Formula & Space group & Case & Theory & Result \\
\hline
SrBeSbH & No. 156 & substitutional Sn impurity at the Sb site, sublattice concentration 1/9 & HSE06 & computed widest DOS gap near the Fermi level E$_F$ 1.006 eV; computed HOMO-LUMO gap 0.262 eV; total magnetization of the cell 1 Bohr magnetons; highest spin moment of any atom 0.196 Bohr magnetons \\
ordered In$_{0.5}$Ga$_{0.5}$Se$_{0.875}$Te$_{0.125}$ & No. 6 & substitutional Pb impurity at the In site (site 1 of 4), doped with 12.5% lead & HSE06+D3(BJ) & computed widest DOS gap near the Fermi level E$_F$ 0.252 eV; computed HOMO-LUMO gap 0.000 eV \\